With LAK on r2SCAN geometries, we obtain for an O atom (bonded to 1 In, 1 Ga and 1 Zn; 3.11 Å from the defect) at an O vacancy holding one H (charge -1; as H on metal; the missing O was bonded to 2 Ga and 1 Zn; nearest metals Ga at 1.8 Å, Ga at 1.9 Å, Zn at 2.4 Å, Zn at 3.1 Å and Zn at 3.3 Å) in low-density non-crystalline InGaZnO<sub>4</sub> (mass density 5.24 g/cm³) (remark: such values missed their lab check; a learned potential made the glass; metals trap two of the electrons, and in HSE06 such forms are almost never as stable as charge +1) a quadrupole coupling C_Q of ¹⁷O of 4.63 MHz.